formula  symmetry  system  theory  defect formation energy [eV]
MgHg₄Te₅ (magnesium mercury telluride)  I-4m2, tetragonal  neutral Hg vacancy (V_Hg), mercury-rich environment  r2SCAN+rVV10  1.2
CuInSiTe₄  I-4, tetragonal  neutral Te vacancy (V_Te), tellurium-rich environment  DFT-r2SCAN  1.9